Q: What does r2SCAN+rVV10 give for I substituting for S in 1T-TaS2 (P-3m1) (25% I)?
A: The lattice constant a is 3.446 Å, the lattice constant c is 6.244 Å, the mean distance from the doped site to its 3 nearest neighbours is 2.861 Å and the change in volume per atom is 9.981 %.

Task: estimate the optPBE-vdW result for H at the C position (HC) (next to 5 Ti and 1 Zr) in ZrTiCN (P4mm) (1 in every 8 substituted).
Answer: substitution energy 0.84 eV

Q: What does DFT (PBEsol) give for the (110) surface of Zr3PtN (Cmcm) (6.4 Å film)?
A: The work function is 3.38 eV.

Task: estimate the DFT (r2SCAN) result for Zn5AgSc4 (P4/mmm).
Answer: theoretical band gap 0.00 eV